{"compound": "AgCu2Sn4 intermetallic", "system": "(10-11) thin film, ca. 7 Å thick, in the ordered crystal's own setting, outermost Sn sites occupied by Bi", "method": "HSE06 hybrid DFT", "work function [eV]": 4.29}
{"compound": "Ir3PtAl4", "space_group": "P4/mmm", "system": "(110) surface, 8.2 Å film", "method": "r2SCAN meta-GGA", "work function [eV]": 5.09}
{"compound": "YMn2B2 (yttrium manganese boride)", "space_group": "I4/mmm, no. 139", "system": "(100) facet, 6.9 Å thin film", "method": "rVV10", "work function [eV]": 4.13}
{"compound": "ScPd6Ga2 intermetallic", "space_group": "C2/m, no. 12", "system": "(010) facet, 6.7 Å thin film", "method": "OFR2", "work function [eV]": 4.43}